Task: estimate the r²SCAN result for the point defect Al_Si in RuSiTi (space group Pnma) (25% Al) (remark: doubtful: the average over energy may be far from the value at the Fermi level itself, and can even change the other way).
Answer: DOS within ~0.4 eV of EF 0.453 states/eV per atom

Task: estimate the WC result for C substituting for N in rock-salt HfN (space group Fm-3m) (1 in 16).
Answer: DOS within ~0.4 eV of EF 0.279 states/eV per atom

Q: What does GGA-PBE give for the point defect Nb_W (next to 6 Mo and 2 W) in ordered W0.375Mo0.625 (space group Pmmm) (16.7% Nb)?
A: The DOS within ~0.4 eV of EF is 0.540 states/eV per atom.

Q: What does GGA-PBE give for CHf2N3Ti2 (space group R-3m)?
A: The DOS within ~0.4 eV of EF is 0.314 states/eV per atom.

Q: What does GGA-PBE give for cubic Laves phase Fe2Zr?
A: The DOS within ~0.4 eV of EF is 0.819 states/eV per atom, the spin polarisation near the Fermi level is -12.61 % and the maximum local spin moment is 1.900 Bohr magnetons.
As measured, it has an ordered moment of 1.56 μB (MgCu2 type, for Fe).

Task: estimate the GGA-PBE result for the point defect Hf_Bi in AgBiK2Sb2 (space group P-4m2) (1 in 4).
Answer: DOS within ~0.4 eV of EF 0.130 states/eV per atom

Q: What does PBE+D3(BJ) give for GaAlNP (space group R3m)?
A: The DOS within ~0.4 eV of EF is 0.168 states/eV per atom.

Q: What does GGA-PBEsol give for the neutral point defect V_P (site 2 of 4) in Mo4P6TaW (space group Pmm2) (24-atom cell)?
A: The DOS within ~0.4 eV of EF is 0.500 states/eV per atom.

Q: What does WC give for CuFe2NPd (space group P4/mmm)?
A: The DOS within ~0.4 eV of EF is 0.773 states/eV per atom, the spin polarisation near the Fermi level is -66.80 % and the maximum local spin moment is 2.513 Bohr magnetons.

Task: estimate the GGA-PBE result for the point defect P_N in rock-salt zirconium(III) nitride (12.5% P) (remark: doubtful: the k-mesh, or the interpolation on it, may be too coarse).
Answer: DOS within ~0.4 eV of EF 0.326 states/eV per atom

Task: estimate the GGA-PBEsol result for the point defect Ge_Sb in A15 Nb3Sb (1 in 8).
Answer: DOS within ~0.4 eV of EF 0.817 states/eV per atom

Task: estimate the r²SCAN result for the neutral point defect V_W in ordered W0.5Mo0.5N (space group P6_3/mmc) (32-atom cell).
Answer: DOS within ~0.4 eV of EF 0.326 states/eV per atom